[r2SCAN] Zn4Si in #121, in the unit cell of Au4Si: density of states within about 0.2 eV of the Fermi level = 0.330 states/eV per atom, Drude plasma energy (mean over directions) = 7.581 eV, Drude plasma energy (in the basal plane) = 7.098 eV, Drude plasma energy (along c) = 8.466 eV, resistivity times mean free path, ρλ (mean over directions) = 9.756 10⁻¹⁶ Ω m², resistivity times mean free path, ρλ (in the basal plane) = 11.14 10⁻¹⁶ Ω m²
[optB88-vdW] IrPt2 in #139: density of states within about 0.2 eV of the Fermi level = 1.862 states/eV per atom, mean Fermi velocity = 3.510 10⁵ m/s
[HSE06] LaYSbN2 in #107: density of states within about 0.2 eV of the Fermi level = 0.482 states/eV per atom
[HSE06] InB4N2As3 in #160: density of states within about 0.2 eV of the Fermi level = 0.091 states/eV per atom
[PBEsol] MgMn3Se2Te2 in #156, under 8 GPa: density of states within about 0.2 eV of the Fermi level = 0.526 states/eV per atom, spin polarisation near the Fermi level = -5.51 %, largest spin moment on one atom = 3.121 μB
[WC] Y2AgAuTe in #187, under 1.5 GPa: density of states within about 0.2 eV of the Fermi level = 0.995 states/eV per atom
[r2SCAN] WCo3Al2 in #123, biaxially strained by +0.75% in the (001) plane: density of states within about 0.2 eV of the Fermi level = 0.416 states/eV per atom, energy relative to the unstrained cell = 1.739 meV/atom, mean in-plane stress, positive in tension = 3.135 GPa
[LDA] MgY2Al in #225: density of states within about 0.2 eV of the Fermi level = 0.589 states/eV per atom, mean Fermi velocity = 3.268 10⁵ m/s, shear modulus (Hill average) = 38.17 GPa, Young's modulus (Hill average) = 94.89 GPa, elastic constant C11 = 85.23 GPa, elastic constant C12 = 49.68 GPa
[PBEsol+SOC] ordered RuNiGe0.5Si0.5 in #99: density of states within about 0.2 eV of the Fermi level = 1.126 states/eV per atom, largest spin moment on one atom = 0.628 μB, largest orbital moment on one atom, in size = 0.047 μB
[WC] Pd2AgZn in Fm-3m, at 16 GPa: density of states within about 0.2 eV of the Fermi level = 0.171 states/eV per atom, mean Fermi velocity = 10.24 10⁵ m/s
[r²SCAN+rVV10] InZrCu4 in #216: density of states within about 0.2 eV of the Fermi level = 0.569 states/eV per atom
[PBEsol] Si7C in #38, in the unit cell of Ge7C: density of states within about 0.2 eV of the Fermi level = 0.083 states/eV per atom
[HISS] Sr2N2Cl in C2/c (remark: doubtful: a missing or small moment may come from starting with too little spin, or none): density of states within about 0.2 eV of the Fermi level = 0.128 states/eV per atom
[LDA] ordered TaSi0.5Ge1.5 in #8, in the unit cell of Mo2SiGe3: density of states within about 0.2 eV of the Fermi level = 0.262 states/eV per atom
[HSE06] Ta3In in #123, biaxially strained by +2.4% in the (100) plane: density of states within about 0.2 eV of the Fermi level = 0.441 states/eV per atom, mean Fermi velocity = 4.305 10⁵ m/s, energy relative to the unstrained cell = 15.27 meV/atom, mean in-plane stress, positive in tension = 5.457 GPa
[MS1] TiTa2Mo6 in #162: density of states within about 0.2 eV of the Fermi level = 0.636 states/eV per atom
[PBEsol] Sc3Pt2Zn in #123 (remark: doubtful): density of states within about 0.2 eV of the Fermi level = 0.553 states/eV per atom
[GAM] V3SnN in #221: density of states within about 0.2 eV of the Fermi level = 1.081 states/eV per atom
[MS-B86bl] LaYPd2 in #225: density of states within about 0.2 eV of the Fermi level = 0.644 states/eV per atom, mean Fermi velocity = 5.988 10⁵ m/s
[PBEsol] TaNiCuAl in #216, in the unit cell of TaIrCuAl: density of states within about 0.2 eV of the Fermi level = 0.504 states/eV per atom, mean Fermi velocity = 4.205 10⁵ m/s, largest spin moment on one atom = 0.000 μB
[PBEsol] SrRu2S4O2 in #5, biaxially strained by +2% in the (001) plane: density of states within about 0.2 eV of the Fermi level = 0.428 states/eV per atom, energy relative to the unstrained cell = 6.746 meV/atom, mean in-plane stress, positive in tension = 2.980 GPa
[PBEsol] ZrPd2In in #225: density of states within about 0.2 eV of the Fermi level = 0.678 states/eV per atom, mean Fermi velocity = 3.928 10⁵ m/s, shear modulus (Hill average) = 38.08 GPa, Young's modulus (Hill average) = 105.7 GPa, elastic constant C11 = 178.9 GPa, elastic constant C12 = 146.7 GPa
[PBEsol] PtIrSi in #129, in the unit cell of PtNiSi: density of states within about 0.2 eV of the Fermi level = 0.420 states/eV per atom, Drude plasma energy (mean over directions) = 5.540 eV, Drude plasma energy (in the basal plane) = 5.914 eV, Drude plasma energy (along c) = 4.703 eV, resistivity times mean free path, ρλ (mean over directions) = 9.960 10⁻¹⁶ Ω m², resistivity times mean free path, ρλ (in the basal plane) = 8.962 10⁻¹⁶ Ω m²
[BLYP] BaCo2GeP in #107: density of states within about 0.2 eV of the Fermi level = 0.552 states/eV per atom
[PBEsol] Ti3MoRu2 in #65: density of states within about 0.2 eV of the Fermi level = 0.752 states/eV per atom, shear modulus (Hill average) = 89.12 GPa, Young's modulus (Hill average) = 235.0 GPa, Drude plasma energy (mean over directions) = 6.080 eV, resistivity times mean free path, ρλ (mean over directions) = 7.232 10⁻¹⁶ Ω m², Poisson's ratio (Hill average) = 0.319
[HISS] CaMgPd2Si2 in #164: density of states within about 0.2 eV of the Fermi level = 0.333 states/eV per atom
[AM05] NiAs-type titanium monosulfide: density of states within about 0.2 eV of the Fermi level = 0.545 states/eV per atom, mean Fermi velocity = 2.765 10⁵ m/s
[PBEsol] CsCl-type RhIn (remark: doubtful: the average over energy may be far from the value at the Fermi level itself, and can even change the other way): density of states within about 0.2 eV of the Fermi level = 0.611 states/eV per atom
[r2SCAN] Sc2CuIn in P4/mmm, at 1 GPa: density of states within about 0.2 eV of the Fermi level = 0.656 states/eV per atom, mean Fermi velocity = 3.746 10⁵ m/s
[vdW-DF-C09] MnFe2Pd3 in #123 (remark: not the ground state): density of states within about 0.2 eV of the Fermi level = 0.703 states/eV per atom, spin polarisation near the Fermi level = -59.84 %, largest spin moment on one atom = 3.642 μB
[r²SCAN-L] Hf3VN4 in #187: density of states within about 0.2 eV of the Fermi level = 0.523 states/eV per atom
[HSE06] BaAl3Si in #107, in the unit cell of BaGa3Si: density of states within about 0.2 eV of the Fermi level = 0.230 states/eV per atom